Formula & Symmetry & Case & Theory & Cubic anharmonic force as a percentage of the harmonic force at classical thermal displacements & 100 × τ_4ph⁻¹/τ_total⁻¹ for heat-carrying modes & Percent of lattice heat conduction due to interband phonon tunneling \\
\hline
dibarium ferrite & Imma, No. 74 & calculated at 300 K & r2SCAN+U & 17 & 15 & 26 \\